[r²SCAN + T-matrix and Boltzmann transport] 4H-carborundum, substitutional Cu impurity at the Si site (Cu_Si), 4H polytype, hexagonal (h) Si site, neutral, 3 unpaired electrons, 1e20 defects/cm³ (remark: this method missed its lab check; leaves out scattering by the defect's spin or reorientation): mean phonon-defect scattering rate from the mass change alone (2 THz) = 0.13 ns⁻¹, mean phonon-defect scattering rate from the mass change alone (3 THz) = 0.76 ns⁻¹, mean phonon-defect scattering rate from the mass change alone (4 THz) = 3.2 ns⁻¹, mean phonon-defect scattering rate from the mass change alone (6 THz) = 48 ns⁻¹, mean phonon-defect scattering rate from the mass change alone (8 THz) = 130 ns⁻¹, mean phonon-defect scattering rate from the mass change alone (12 THz) = 52 ns⁻¹
[HSE06 (partly with r²SCAN force constants) + T-matrix and Boltzmann transport] wurtzite AlN (P63mc), Mo on Al's site, charge +1, 2 unpaired electrons, no free-carrier scattering, 1e20 defects/cm³ (remark: the same calculation in r2SCAN missed its lab check on dopants that give free carriers; leaves out scattering by the defect's spin or reorientation): mean phonon-defect scattering rate from the mass change alone (2 THz) = 0.98 ns⁻¹, mean phonon-defect scattering rate from the mass change alone (3 THz) = 7.6 ns⁻¹, mean phonon-defect scattering rate from the mass change alone (4 THz) = 51 ns⁻¹, mean phonon-defect scattering rate from the mass change alone (6 THz) = 190 ns⁻¹, mean phonon-defect scattering rate from the mass change alone (8 THz) = 60 ns⁻¹, mean phonon-defect scattering rate from the mass change alone (12 THz) = 64 ns⁻¹